First-principles data

Compound  Space group  Method  Result
HgAg2GeTe3S  #8  r²SCAN+rVV10  density ρ 6.48 g cm⁻³; formation energy ΔEcp relative to the most competing phases 37 meV/atom; E_coh 2.84 eV per atom
As2SeS2  #14  r²SCAN+D4  computed band gap of the free-standing monolayer 2.34 eV
Ti2V2Ru  I4/mmm  r2SCAN  V/N 14.8 Å^3/atom
Y3CoO6  Cmc21  r²SCAN+U  net magnetization 0.40 μB/atom